First-principles data

NaTh (Cmmm) by DFT-LDA (remark: doubtful: it includes the strain energy of another functional's geometry) -> mixing enthalpy (reference states: Th and Na, both in space group Fm-3m) 364.9 meV per atom